Simulation summary

ordered Ga$_{0.75}$Al$_{0.25}$P (space group P$\bar{4}$3m, no. 215), point defect $\mathrm{Sc_{Al}}$, an ordered alloy; hybrid DFT (HSE06); sole stable charge state 0.00 e
zinc-blende CdTe (space group F-43m), Co on Cd's site; hybrid DFT (HSE06) (remark: this method missed its lab check); sole stable charge state 0.00 e
ordered Mg$_{0.25}$Zn$_{0.75}$Se (space group P$\bar{4}$3m, no. 215), point defect $\mathrm{Ni_{Mg}}$, an ordered alloy; DD-RSH-CAM (remark: this method missed its lab check); sole stable charge state 0.00 e
rhombohedral diantimony tritelluride, point defect $\mathrm{Se_{Te}}$, on the 3a site with 6 Sb neighbours at a mean 3.17 Å; hybrid DFT (HSE06) (remark: this method missed its lab check); sole stable charge state 0.00 e
Ga7AlAs8 (space group F-43m), Er on Al's site, an ordered alloy; r²SCAN with HSE06 band edges; sole stable charge state 0.00 e
ordered AlSb$_{0.125}$As$_{0.875}$ (space group F$\bar{4}$3m, no. 216), point defect $\mathrm{Sc_{Al}}$, an ordered alloy, on the 16e site with 4 As neighbours at a mean 2.48 Å; r²SCAN with HSE06 band edges; sole stable charge state 0.00 e
galena (lead monosulfide), point defect $\mathrm{Cd_{Pb}}$; DD-RSH-CAM (remark: this method missed its lab check); sole stable charge state 0.00 e
ordered Mg$_{0.125}$Zn$_{0.875}$Se (space group F$\bar{4}$3m, no. 216), point defect $\mathrm{Cd_{Zn}}$, an ordered alloy, on the 4b site with 4 Se neighbours at a mean 2.47 Å; hybrid DFT (HSE06); sole stable charge state 0.00 e
diarsenic triselenide (space group C2/m, no. 12), point defect $\mathrm{Li_{i}}$; DD-RSH-CAM (remark: the carriers may be the host's own; a lower state may be missing; a further charge may be stable; this method missed its lab check); sole stable charge state 1 e
rhombohedral Bi2Te3 (space group R-3m), O on Te's site, on the 6c site with 3 Bi + 2 Te neighbours at a mean 3.36 Å; DD-RSH-CAM (remark: this method missed its lab check); sole stable charge state 0.00 e